Calculated properties

formula; system; theory; remark; result
hydroxylated rutile SnO2(110) with 4.7 terminal and 4.7 bridging OH groups per nm²; "reaction O-H* + Sn(dmamp)2 → O-Sn(dmamp)* + Hdmamp (first ligand exchange; dmamp = 1-dimethylamino-2-methyl-2-propoxo), 1.29 nm² cell"; rev-vdW-DF2//r2SCAN+rVV10; "r2SCAN+rVV10 missed its lab check on barriers; a lower path may exist; crowded by its periodic images; sensitive to the slab's thickness"; "Ea from the adsorbed state 0.55 eV; transition state energy with respect to the isolated reactants -1.12 eV; reverse reaction barrier relative to the adsorbed product state 0.10 eV; overall activation energy, largest rise from any state to a later one, with desorption included 0.95 eV"
clean GaAs(001)-c(4×4)α; "reaction Sb(CH3)3(g) → Sb(CH3)2* + CH3* (dissociative adsorption; Sb(CH3)2 goes to the Ga atom and CH3 to the As atom) at the two atoms of one dimer (bare Ga and bare As), the dimer is the middle one of its block, 1.28 nm² cell"; rev-vdW-DF2//r2SCAN+rVV10; "r2SCAN+rVV10 missed its lab check on barriers; a lower path may exist"; "Ea from the adsorbed state 2.15 eV; transition state energy with respect to the isolated reactants 1.19 eV; activation energy of the reverse reaction 2.14 eV"